Q: What does r2SCAN+rVV10 give for Sc<sub>2</sub>YNa<sub>3</sub>Te<sub>6</sub> (C2/m)?
A: The electron effective mass along the b axis is 0.52 m₀, the effective mass of electrons at an angle of 3° to the crystallographic a axis is 0.54 m₀ and the conduction-band effective mass at 3° from the normal to the (001) plane is 0.93 m₀.

Task: estimate the r2SCAN+rVV10 result for C18H18GeSn (P-1).
Answer: m<sub>e</sub>* at 15° from c 1.9 m₀, electron effective mass along a direction 20° from [11−1] 3.2 m₀ and CB effective mass m<sub>e</sub>* at 17° from the a* direction 3.9 m₀

Q: What does r2SCAN+rVV10 give for LiSbBr<sub>4</sub> (P2/m)?
A: The electron effective mass along the b axis is 0.26 m₀, the electron effective mass along a direction 14° from [101] is 0.85 m₀ and the electron effective mass along a direction 12° from [10−1] is 1.0 m₀.

Task: estimate the r2SCAN+rVV10 result for YTlSeS (P-6m2).
Answer: ab-plane effective electron mass 0.66 m₀ and electron m* (∥ c) 0.76 m₀

Q: What does DFT (r2SCAN) give for HgBiLiF<sub>6</sub> (P-31c)?
A: The ab-plane effective electron mass is 0.82 m₀ and the electron m* (∥ c) is 1.1 m₀.

Q: What does DFT (r2SCAN) give for AuRbH<sub>2</sub> (I4/mcm)?
A: The ab-plane effective electron mass is 0.61 m₀ and the electron m* (∥ c) is 0.18 m₀.

Task: estimate the r2SCAN+rVV10 result for Sc<sub>2</sub>H<sub>2</sub>Br<sub>3</sub>Cl (P3m1).
Answer: ab-plane effective electron mass 3.7 m₀ and electron m* (∥ c) 1.8 m₀

Q: What does DFT (r2SCAN) give for KNdP4O12 (C2/c)?
A: The electron effective mass along the b axis is 0.50 m₀, the effective mass of electrons at an angle of 10° to the crystallographic a axis is 0.53 m₀ and the conduction-band effective mass at 10° from the normal to the (001) plane is 0.57 m₀.